Calculated properties

| Compound | Space group | System | Functional | Remark | Result |
|---|---|---|---|---|---|
| the aqueous conversion of [Mo(OH)5(H2O)]⁻ (distorted octahedral, triplet) to [MoO(OH)3(H2O)]⁻ (trigonal bipyramidal, singlet) | - | balanced by liquid water | r2SCAN-D4/SMD//B3LYP-D4 with no outer waters | not checked against measurements | ΔG° at 25 °C 30.6 kJ/mol |
| zinc-blende GeSi | - | substitutional Bi on the Ge site | DD-RSH-CAM | this method missed its lab check | maximum stable charge state 1 e; minimum stable charge state 0.00 e |
| Mo5Si3 | I4/mcm | C on Si's site, the 4a Si site | LAK + defect scattering theory | not checked against measurements | isotropic average of the dilute-limit defect resistivity per at.% 12.3 μΩ cm per at.% |
| amorphous phase of In-Ga-Zn-O with 1:1:2 cation stoichiometry | - | O atom (neighbours Ga at 1.80 Å (which has 4 O), Zn at 1.87 Å (4 O), Zn at 1.96 Å (3 O); 2.47 Å from the defect) at an O vacancy holding one H (charge +1; as H on metal; the missing O was bonded to 1 In, 1 Ga and 2 Zn; nearest metals In at 2.0 Å, Zn at 2.3 Å, Zn at 2.4 Å, Ga at 2.7 Å and Zn at 3.5 Å) | HSE06 on r2SCAN geometries | such values missed their lab check; a learned potential made the glass; includes a lasting rearrangement of the glass | C_Q (e²qQ/h) of ¹⁷O 5.06 MHz; electric-field-gradient (EFG) asymmetry η 0.51 |
| amorphous SiO₂ with a surface Si-CH₃ density of 4.1 nm⁻² | - | C atom (bonded to 3 H and C; one of 3 alike) of intact adsorbed AlEt3, coverage 0.69 per nm² | PBEsol ΔSCF on r2SCAN+rVV10 geometries | its lab check passed, but had no case like this; one small patch, and a learned potential made the glass; at best metastable, as a reacted form is lower | C 1s BE (vs. E_vac of the adsorbate-free surface, one-point calibration to experiment) 288.81 eV |
| Co on W's site beside a vacancy of Se in free-standing monolayer 2H-WSe2 | - | - | dielectric-dependent range-separated hybrid r2SCAN | - | equilibrium charge state at midgap 0.00 e; highest stable charge state 1 e; lowest stable charge state -2 e |
| Pca2_1 ZrO₂ (001) slab in vacuum (2 cation layers) | - | polar axis c, with 2 H2O taken up on each face and 1 × (H⁺ taken off on the positive face and H⁺ added on the negative face) per 27 Å² cell | r2SCAN on r2SCAN+rVV10 geometries | not checked against measurements | surface energy per unit area (mean of both faces, relative to the crystal and free H2O at 0 K) -0.21 J/m2; formation energy relative to monoclinic P21/c bulk and gas-phase H₂O at 0 K -127.5 meV per cation; parent bulk phase energy with the monoclinic (P21/c) bulk set to zero 50.0 meV per cation |
| molecule of H₂ occupying an interstice of a low-density amorphous InGaZnO₄ network (mass density 5.24 g/cm³) | - | mean over sites beside voids | DD-PBE0 + transition-state theory with r2SCAN prefactors | a learned potential made the glass; not checked against measurements | log₁₀(k/s⁻¹) of the lowest-barrier H₂ migration hop at 100 °C, q = 0 -1.9; log₁₀(k/s⁻¹) of the lowest-barrier H₂ migration hop at 250 °C, q = 0 1.9; log₁₀(k/s⁻¹) of the lowest-barrier H₂ migration hop at 400 °C, q = 0 4.0 |
| amorphous phase of In-Ga-Zn-O with 10:1:1 cation stoichiometry | - | O atom (neighbours In at 2.17 Å (which has 6 O), In at 2.18 Å (5 O), In at 2.33 Å (7 O), In at 2.59 Å (6 O)), defect-free, quenched sample 2, 1 eV broadening, energy scale calibrated to ZnO's measured peak | LAK with a full core hole on r2SCAN geometries | such values missed their lab check; a learned potential made the glass | O K-edge onset energy (σ = 0.25 Mb) 530.84 eV; center of gravity of the O K-edge absorption from 528 to 548 eV 537.92 eV; location of the 1st of 3 maxima in the O K-edge absorption cross-section 532.5 eV; O K-edge NEXAFS peak energy (2nd peak out of 3) 536.7 eV; O K-edge photoabsorption peak location (no. 3 of 3) 540.6 eV |
| Ru(0001), with a quarter layer of O in hcp hollows (2×2) versus amorphous SiO2 with 4.1 OH per nm² | - | initial uptake of bis(cyclopentadienyl)ruthenium with no inhibitor, precursor at 10 Pa | transition-state theory on rev-vdW-DF2//r2SCAN+rVV10 (no better than guessing on published processes) | this method missed its lab check on sticking probabilities; first steps on ideal surfaces, not a film's selectivity; one patch of a glass that a learned potential made; the slab has a lower form; this approach missed its lab check on selectivity; uptake on O-covered Ru may be too high | log10 of the uptake rate on O-covered Ru over that on SiO2 (150 °C) 18.1; log10 of the uptake rate on O-covered Ru over that on SiO2 (250 °C) 14.6; log10 of the uptake rate on O-covered Ru over that on SiO2 (350 °C) 12.1 |
| Si(CH₃)(CHCH₂)* → SiCHCH₂* + CH₃* on Cu(111) | - | - | rev-vdW-DF2 | this method missed its lab check | activation barrier relative to the adsorbed reactant 1.22 eV |
| gas-phase ion-pair formation e⁻ + SnCl3(OPh) → SnCl2(OPh)⁺ (rearranged) + Cl⁻ + e⁻ | - | - | ωB97M-V//ωB97X-D3(BJ) | not checked against measurements | reaction threshold energy from thermochemistry at 0 K 7.24 eV |